Calculated properties

Fe₂Pt₇ (P-31m, trigonal), +1.5% uniaxial strain along [0001] / WC / density of states within about 0.2 eV of the Fermi level 0.903 states/eV per atom / spin polarisation near the Fermi level -23.32 % / largest spin moment on one atom 3.192 μB
WZnSi₂ (I-4m2, tetragonal) / optB88-vdW / density of states within about 0.2 eV of the Fermi level 0.639 states/eV per atom / mean Fermi velocity 3.982 10⁵ m/s
Ni₂AuAgPb₄ (P2/m, monoclinic), on the lattice of Ni2AuAgSn4 / r2SCAN+rVV10 / density of states within about 0.2 eV of the Fermi level 0.435 states/eV per atom
Sn2GePb (P-6m2), +0.8% biaxial strain in the (10-10) plane / r2SCAN / density of states within about 0.2 eV of the Fermi level 0.143 states/eV per atom / energy relative to the unstrained cell 0.889 meV/atom / mean in-plane stress, positive in tension 0.614 GPa
Ge3Sn5 (Fmm2) / LDA / density of states within about 0.2 eV of the Fermi level 0.077 states/eV per atom
Ni₂Se (Cmcm, orthorhombic), -1% uniaxial strain along [001] / r2SCAN / density of states within about 0.2 eV of the Fermi level 1.037 states/eV per atom
CaZn₃In (I4mm, tetragonal), -2% biaxial strain in the (100) plane / PBEsol / density of states within about 0.2 eV of the Fermi level 0.410 states/eV per atom / energy relative to the unstrained cell 4.797 meV/atom / mean in-plane stress, positive in tension -1.823 GPa
MoN (P6₃/mmc, hexagonal), -0.5% biaxial strain in the (11-20) plane / PBEsol / density of states within about 0.2 eV of the Fermi level 0.376 states/eV per atom / energy relative to the unstrained cell 1.230 meV/atom / mean in-plane stress, positive in tension -4.077 GPa
B2 RuGa, -0.75% biaxial strain in the (001) plane / LDA / density of states within about 0.2 eV of the Fermi level 0.881 states/eV per atom / mean Fermi velocity 4.899 10⁵ m/s
Ga₄NPAs₂ (P3m1, trigonal), at 2 GPa / TM / density of states within about 0.2 eV of the Fermi level 0.076 states/eV per atom
MoRu₆ (C2/m, monoclinic), -0.8% biaxial strain in the (001) plane / PBEsol / density of states within about 0.2 eV of the Fermi level 1.044 states/eV per atom / energy relative to the unstrained cell 3.356 meV/atom / mean in-plane stress, positive in tension -4.612 GPa
Ca₅Au₄Mg (P4/mmm, tetragonal), +2.4% uniaxial strain along [001], other dimensions held / HSE06 / density of states within about 0.2 eV of the Fermi level 0.485 states/eV per atom
CrFeH (Pmma, orthorhombic) / PBEsol / density of states within about 0.2 eV of the Fermi level 0.768 states/eV per atom
CrCo₅ (Cmmm, orthorhombic) / r2SCAN / density of states within about 0.2 eV of the Fermi level 0.909 states/eV per atom / spin polarisation near the Fermi level -20.82 % / largest spin moment on one atom 1.727 μB
CaAuAg3 (I4mm) / WC / density of states within about 0.2 eV of the Fermi level 0.392 states/eV per atom
Cr₈Ru (I4/mmm, tetragonal), +3% biaxial strain in the (001) plane, other dimensions held / r2SCAN / density of states within about 0.2 eV of the Fermi level 0.942 states/eV per atom / energy relative to the unstrained cell 41.76 meV/atom / mean in-plane stress, positive in tension 17.80 GPa
Np (Im-3m, cubic) / MS-B86bl / density of states within about 0.2 eV of the Fermi level 3.139 states/eV per atom / mean Fermi velocity 3.110 10⁵ m/s
Li₂CuIn (F-43m, cubic), on the lattice of Li2AgIn / WC / density of states within about 0.2 eV of the Fermi level 0.354 states/eV per atom / mean Fermi velocity 9.347 10⁵ m/s
V₂Fe (I4/mmm, tetragonal), on the lattice of V2Ru / r2SCAN (remark: doubtful) / density of states within about 0.2 eV of the Fermi level 0.602 states/eV per atom / mean Fermi velocity 3.871 10⁵ m/s / spin polarisation near the Fermi level 17.99 % / shear modulus (Hill average) 92.32 GPa / Young's modulus (Hill average) 225.3 GPa / elastic constant C11 279.9 GPa
AgSn₂Te₃ (Immm, orthorhombic) / HSE06 / density of states within about 0.2 eV of the Fermi level 0.318 states/eV per atom
Cr4Mn3Ru (Pmmm) / LDA / density of states within about 0.2 eV of the Fermi level 1.659 states/eV per atom
NiAuCo₃In (P-6m2, hexagonal) / LDA / density of states within about 0.2 eV of the Fermi level 1.443 states/eV per atom / spin polarisation near the Fermi level -68.38 % / largest spin moment on one atom 1.576 μB
Fe₆GaCd (P4/mmm, tetragonal), on the lattice of Fe6GaIn / HSE06 (remark: doubtful: it relaxed to a cell whose proportions differ from the given one's by over 8%) / density of states within about 0.2 eV of the Fermi level 0.369 states/eV per atom / spin polarisation near the Fermi level -32.85 % / shear modulus (Hill average) 39.80 GPa / Young's modulus (Hill average) 106.6 GPa / elastic constant C11 163.2 GPa / elastic constant C12 71.40 GPa
Ta2Nb2CN3 (Cm) / r2SCAN / density of states within about 0.2 eV of the Fermi level 0.318 states/eV per atom